Simulation summary

Cd2STe (Pmn21), (100) surface, 10.9 Å film / HSEsol / theoretical VBM–CBM gap 2.18 eV
TaFeGe (P-62m), (10-10) surface, 21.4 Å film / hybrid DFT (HSE06) / theoretical VBM–CBM gap 0.00 eV
monoclinic CrTi<sub>2</sub>Te<sub>4</sub> (C2/m) / DFT (r2SCAN) / theoretical VBM–CBM gap 0.00 eV
monoclinic La<sub>4</sub>Co<sub>2</sub>Zn<sub>3</sub> (P2/m) / MS1 / theoretical VBM–CBM gap 0.00 eV
monoclinic Zr<sub>2</sub>TiSiO<sub>8</sub> (Pm) / hybrid DFT (HSE06) / theoretical VBM–CBM gap 4.26 eV
Sn6Si3Ge (Cm) / DFT (r2SCAN) / theoretical VBM–CBM gap 0.00 eV
Ga2AlNAs2 (Cm), (010) surface, 5.6 Å film / HISS / theoretical VBM–CBM gap 1.60 eV
monoclinic Hf<sub>5</sub>TaC<sub>6</sub> (C2/m), (010)-oriented surface, 14.6 Å film / hybrid DFT (HSE06) / theoretical VBM–CBM gap 0.00 eV